First-principles data

RbFeF6 [R-3, No. 148] | vdW-DF-cx | net spin moment 0.38 μ_B/atom
NaMgAsO4 [I-4] | PBEsol | elastic stiffness constant C33 50.96 GPa | elastic stiffness constant C44 19.84 GPa | Hill-averaged Poisson ratio 0.327 | polycrystalline P-wave velocity 4.887 km/s | transverse elastic wave velocity in the polycrystal 2.477 km/s | Debye temperature from elastic constants 332.7 K
Hf2MoCd [P4/mmm] | r2SCAN | D(E) averaged from about 0.2 eV below to about 0.2 eV above EF 0.685 states/eV per atom | average Fermi velocity 3.942 10⁵ m/s | Voigt–Reuss–Hill shear modulus 50.74 GPa | Hill-averaged Young's modulus 133.9 GPa | elastic stiffness constant C11 215.3 GPa | elastic stiffness constant C12 98.45 GPa
InAl3P3As [P3m1, No. 156], in the GaAl3P3As lattice | PBEsol | bulk elastic modulus 98 GPa